Computed values

We ran rev-vdW-DF2 on SiH₃N(CH₃)₂ adsorbed on Ru/Si-terminated CsCl-type RuSi(110) (remark: this method missed its lab check on binding energies) and found that its harmonic Gibbs free energy of adsorption at 10 Pa and 200 °C is -0.66 eV, its harmonic Gibbs free energy of adsorption at 10 Pa and 300 °C is -0.36 eV and its harmonic Gibbs free energy of adsorption at 10 Pa and 400 °C is -0.07 eV.

We ran r2SCAN-D4/SMD//B3LYP-D4 with no outer waters and a literature proton hydration energy on the aqueous equilibrium CH3N5 ⇌ CH2N5⁻ + H⁺ (ligand, in any protonation state: 5-aminotetrazolate) (remark: the same calculation in ωB97M-V/SMD missed its lab check; the method's mean absolute error on like measurements is 3.4 log units) and found that its −log Ka at 25 °C is 9.7.

When the gas-phase reaction ZnI → Zn + I is calculated with a collision-limit estimate on PBE0-D3(BJ) (remark: not checked against measurements), the log10 of the upper limit to the high-pressure-limit rate constant (s⁻¹) at 200 °C is 1.0, the log10 of the upper limit to the high-pressure-limit rate constant (s⁻¹) at 300 °C is 3.2 and the log10 of the upper limit to the high-pressure-limit rate constant (s⁻¹) at 400 °C is 4.8.

When the gas-phase reaction SnH3(SiH3) → SnH2(SiH3) + H is calculated with a collision-limit estimate on ωB97M-V//PBE0-D3(BJ) (remark: not checked against measurements), the log10 of the upper limit to the high-pressure-limit rate constant (s⁻¹) at 200 °C is -17.0, the log10 of the upper limit to the high-pressure-limit rate constant (s⁻¹) at 300 °C is -11.0 and the log10 of the upper limit to the high-pressure-limit rate constant (s⁻¹) at 400 °C is -6.8.

We ran r2SCAN meta-GGA on InAs (F-43m) with Zn on 6.25% of the In sites (1.1×10²¹ cm⁻³) (periodic array of neutral dopants, at the undoped r2SCAN+rVV10 lattice) (remark: not checked against measurements) and found that its mean stress-free linear lattice strain is -0.507 %, its linear lattice strain per unit dopant concentration is -4.57 Å³ and its calculated Eg(strained) − Eg(unstrained) for the dopant-induced lattice strain alone is 0.084 eV.

We ran PBEsol on HSE06 geometries on the model's only O atom bonded to one Ga, one Hf and one Zn in the amorphous InGaZn4O7 in a stack of a-HfO₂-coated a-InGaZn₄O₇ (remark: atoms' shifts narrowly missed their lab check; one small model of the interface) and found that its O 1s binding energy shift in the initial-state approximation, relative to the average binding energy in the interior of the amorphous InGaZn₄O₇ is -0.30 eV.

We ran scalar-relativistic r2SCAN on a neutral La atom interacting with a neutral Ta atom in vacuum (in the lowest electronic state located) and found that its energy of the highest occupied orbital at an internuclear distance of 0.9 Å is -4.33 eV, its energy of the highest occupied orbital at an internuclear distance of 1 Å is -4.06 eV, its energy of the highest occupied orbital at an internuclear distance of 1.1 Å is -4.04 eV, its energy of the highest occupied orbital at an internuclear distance of 1.2 Å is -3.82 eV, its energy of the highest occupied orbital at an internuclear distance of 1.3 Å is -3.94 eV and its energy of the highest occupied orbital at an internuclear distance of 1.4 Å is -3.49 eV.

When the etch step (*N)2(*NH)Si(NH2) + HF(g) → (*N)2(*NH)SiF + NH3(g) (HF replacing NH2, with a neighbouring group of the surface as the proton's relay) on amorphous Si₃N₄ with NH₂ and NH surface densities of 4.3 and 4.3 nm⁻² (Si site, reactant r(Si-N) = 1.71, 1.71, 1.81, 1.85 Å, rupture of the 1.71 Å bond, A_cell = 1.16 nm²) is calculated with HSE06-D3(BJ)//r2SCAN+rVV10 (remark: one patch of a glass that a learned potential made; one site of one small amorphous model; the surface is metastable, as it has a lower form), the calculated band gap of the thin slab before the reaction step, including surface states is 4.34 eV, the E_HOMO (slab, before reaction, vs. vacuum) is -5.17 eV and the slab conduction band minimum (CBM) including surface states, relative to vacuum, before reaction is -0.83 eV.

When a Nb atom occupying a Zr lattice site in baddeleyite (ZrO₂) (lowest-energy configuration for each charge state) is calculated with HSE06 hybrid DFT (remark: the supercell may bias an open shell's anisotropy; not checked against measurements), the ΔE^f (q = 0, hydrostatic, ΔV/V0 = -1.5%) is -36 meV, the ΔE^f (q = 0, hydrostatic, ΔV/V0 = +1.5%) is 41 meV, the change in defect formation energy at -2% biaxial strain in the (001) plane for charge state 0 is -103 meV, the change in defect formation energy at +2% biaxial strain in the (001) plane for charge state 0 is 78 meV, the change in defect formation energy at -1% strain under uniaxial stress along [100], charge state 0 is -12 meV and the change in defect formation energy at +1% strain under uniaxial stress along [100], charge state 0 is 12 meV.

When B-doped layered hexagonal GaN (4.17% of cation sites, layers held flat) (pinned to the wurtzite polymorph's (0001) surface mesh, biaxial in-plane strain of 0%, cation disorder from a single Ga₄₆B₂N₄₈ SQS) is calculated with r2SCAN meta-GGA (remark: not checked against measurements), the a lattice parameter is 3.158 Å and the lattice constant c is 5.224 Å.

We ran PBEsol on HSE06 geometries on P on O's site in β-Ga2O3 [C2/m] (charge 0, spin 1/2, on the O site with 3 Ga at a mean 1.91 Å, about Cs symmetry, nucleus: P with 3 Ga at 2.20 to 2.28 Å, part of the defect and with the most spin) (remark: this charge is never the stable one; the isotropic part lacks core polarization; in a test radical the isotropic part was over 25% off the all-electron value) and found that its isotropic ³¹P hyperfine coupling constant is 344 MHz and its dipolar ³¹P hyperfine coupling T (A∥ = A_iso + 2T) is 224 MHz.

We ran r2SCAN+rVV10 on the reaction NMe2* → MeN=CH2* + H* (ligand's decomposition on a metal; following HNMe2 → NMe2* + H) on clean Ir(111) (1.02 nm² simulation cell) and found that its zero-point energy difference between transition state and initial state is -0.10 eV and its ZPE(final state) − ZPE(initial state) is -0.12 eV.

When the reaction Sr-O + H2O → Sr-OH + H-O of one molecule with one Sr-O bond in a-SrTiO₃ (at one 2.41 Å bond picked for a low product, with the attacked Sr bonded to 7 O, and the leaving O to 1 Ti and 3 Sr at angles of 98°, 112° and 116° to the bond) is calculated with PBE0-D3(BJ) on r2SCAN+rVV10 geometries (remark: not checked against measurements; a learned potential made the glass; other bonds change too; the search is unsure in glasses with a metal), the ΔE(free molecule + empty glass → pre-reaction complex) is -1.23 eV.

We ran HSE06 hybrid DFT on substitutional defect Si_Mo in an unsupported 2H-MoTe₂ sheet one monolayer thick (remark: the defect holds the carrier little better than the perfect sheet does; such values missed their lab check) and found that its (2−/−) defect level above the top of the valence band is 1.58 eV, its (2−/−) defect level below the bottom of the conduction band is -0.01 eV and its ε(-1/-2) vs. vacuum is -3.64 eV.

When the gas-phase reaction Al(CH3CH(CH3)O)I2 → Al(CH3CHO)I2 + CH3 is calculated with optB88-vdW//PBE0-D3(BJ) (remark: not checked against measurements), the ΔHr(T = 298 K) is 344.7 kJ/mol.

We ran rev-vdW-DF2 on the reaction AlClI2* → AlClI* + I* on Al-terminated Al3Ti(110) (remark: this method missed its lab check) and found that its Ea from the adsorbed reactant is 0.05 eV and its apparent activation barrier, referenced to the gas-phase reactant is -2.28 eV.